Compound	Space group	System	Functional	Remark	Surface energy [J/m²]	measured
PrPd3S4	Pm-3n	(110) surface	RPBE	-	0.60	-
AlGa₂Ge₅Ti₄	I4̄m2	(105) face	PBEsol	-	1.67	-
Fe₄Ga	I4/m	(231) face	r2SCAN	perhaps lowered by a distortion	2.04	-
CuScZn	Amm2	(011) face	r2SCAN	-	1.44	-
S₄Sn₃	C2/m	(001) face	r²SCAN+rVV10	-	0.22	-
Ba4Cu2Sc2O9	Fmmm	(100) surface	r2SCAN	-	0.97	-
NbBS	R-3m	(0001) surface	r²SCAN+rVV10	-	0.21	-
GeMg₁₁O₃₆Zn₂₄	Fmm2	(010) face	r2SCAN	-	1.00	-
CuKS₄Tb₂	Cmcm	(001) face	r2SCAN	-	0.55	-
CdLa₂Pd₃	Pnma	(114) face	r2SCAN	-	0.95	-
NbTe₄Zr	C2/m	(100) face	r²SCAN+D4	-	0.15	-
HfMoZn4	F-43m	(211) surface	r2SCAN	-	2.02	-
B₁₁Ta₈	Cmcm	(131) face	r2SCAN	-	2.79	-
Pt₃Sn₂	Cmcm	(111) face	r2SCAN	-	1.21	-
AsS₃Sb	Pnma	(101) face	r²SCAN+rVV10	-	0.25	-
10H-SiC	P3m1	(10-11) surface	r²SCAN+rVV10	may be polar	3.62	SiC (phase not stated): mean surface energy 2.8 J/m² (ceramic)
perovskite N₃TaTh	-	(211) face	r²SCAN+rVV10	perhaps lowered by a distortion	1.24	-
MgPdSn	F-43m	(211) surface	r2SCAN	-	1.08	-
B4 magnesium selenide	-	(213̄0) face	r2SCAN	-	0.52	-
K₂SnTe₃	P1̄	(100) face	r2SCAN	-	0.13	-
AgCuIn₂S₈Sn₂	C222₁	(100) face	r²SCAN+rVV10	-	0.52	-
N₆S₅ (pentasulfur hexanitride)	C2/c	(201̄) face	r²SCAN+rVV10	-	0.18	-
Be₁₆SnTe₃₂Zn₁₅	I4̄m2	(211) face	r2SCAN	-	0.47	-
Be₃Ti₂Zn	P6₃/mmc	(112̄2) face	r2SCAN	-	2.30	-